First-principles data

tetragonal Mo2VO6 in P4_2/mnm, (001) slab, 8.3 Å film
functional: AM05
remark: doubtful: the cell's symmetry or starting geometry may have kept it from a lower structure
net magnetization: 0.16 μ_B/atom